DFT results

## the gas-phase insertion Nb(CH3)3Cl2 + SiF2 → Nb(SiClF2)(CH3)3Cl
ωB97X-D3(BJ) results
r(Nb···Cl) in the product (cleaved bond): 3.58 angstrom
Nb-Cl Mayer BO (cleaved bond, product): 0.08
distance between the newly bonded Nb and Si atoms in the product: 2.53 angstrom
Mayer bond index for the Nb-Si bond formed in the product: 0.97
distance between the newly bonded Si and Cl atoms in the product: 2.06 angstrom
Mayer bond index for the Si-Cl bond formed in the product: 1.12